Simulation summary

Crystal	Case	Method	Remark	Result
amorphous mixed oxide of indium, gallium and zinc in the atomic proportions 10:1:1	O atom (bonded to 3 In at 2.08 to 2.10 Å), melt-quench model no. 7, without defects	r2SCAN with semicore states	such values missed their lab check; a learned potential made the glass	¹⁷O QCC (C_Q) 4.41 MHz
non-crystalline In-Zn oxide of metal composition In:Zn = 1:2	O atom (bonded to 1 In and 3 Zn; 3.98 Å from the defect) at interstitial H (charge +1; as a hydroxyl; nearest metals Zn at 2.3 Å, Zn at 2.4 Å, Zn at 2.5 Å, In at 2.6 Å and Zn at 2.7 Å)	DFT (r2SCAN)	such values missed their lab check; a learned potential made the glass; includes a lasting rearrangement of the glass	¹⁷O QCC (C_Q) -1.59 MHz; quadrupole asymmetry parameter η 0.53
non-crystalline In-Ga oxide of metal composition In:Ga = 1:5	O atom (bonded to 1 In and 2 Ga; 3.99 Å from the defect) at interstitial H (charge -1; as H on metal; nearest metals Ga at 1.5 Å, Ga at 2.6 Å, Ga at 2.7 Å, In at 2.8 Å and Ga at 3.1 Å)	DFT (r2SCAN)	such values missed their lab check; a learned potential made the glass; usually not the lowest form at this charge; includes a lasting rearrangement of the glass; the sign means little, as η is near 1	¹⁷O QCC (C_Q) 2.90 MHz; quadrupole asymmetry parameter η 0.94
amorphous mixed oxide of indium, gallium and zinc in the atomic proportions 5:1:3	O atom (bonded to 2 In and 1 Ga at 1.85 to 2.20 Å), melt-quench model no. 5, without defects	r2SCAN with semicore states	such values missed their lab check; a learned potential made the glass	¹⁷O QCC (C_Q) 4.34 MHz